Computed values

ZnO (space group P63mc) with 1.39% Mn occupancy of the Zn sites (5.9×10²⁰ Mn atoms per cm³), neutral dopants in a periodic supercell, lattice constants fixed at the undoped r2SCAN values, 3m site symmetry / r2SCAN (remark: not checked against measurements) / average distance from Mn to its nearest neighbors 2.035 angstrom / length of the shortest bond to manganese 2.033 angstrom / longest bond length around Mn 2.042 angstrom / displacement Δr of Mn relative to the host lattice site 0.01 angstrom / net magnetisation per impurity atom 5 μ_B / avg. NN bond length of the replaced host atom (undoped) 1.973 angstrom